compound  symmetry  method  result  experimental value
In$_{3}$SbSe$_{2}$(211) surface  I4/mmm  r²SCAN+rVV10  surface energy 0.52 J/m^2  -
Mn$_{2}$ZnN  Cmcm  r2SCAN  volumetric mass density 6.67 g/cm³; energy above the lowest-energy combination of other phases 16 meV/atom; atomisation energy per atom 3.57 eV atom⁻¹; DOS at the Fermi level 0.22 per eV per atom  -
CaCdSi$_{2}$As$_{4}$  I-4  r2SCAN  E$_{f}$ -0.39 eV atom⁻¹  -
LiAg$_{7}$Cr$_{8}$Hf$_{8}$S$_{32}$  Fmm2  HSE06  calculated band gap 1.68 eV  -
YCo$_{3}$(001) surface  Cmcm  r2SCAN  surface energy 1.56 J/m^2  -
A15 Nb$_{3}$Sn  Pm-3n  r²SCAN+rVV10  calculated band gap 0.00 eV  band gap 0 eV (A15, a metal, no gap)
(NH$_{3}$OH)$_{2}$C$_{4}$O$_{4}$N$_{10}$·H$_{2}$O  P-1  r²SCAN+rVV10  E$_{f}$ -0.17 eV atom⁻¹  -
Bi$_{3}$AsTe$_{6}$  R3m  r²SCAN+rVV10  volume 33.4 Å3/atom  -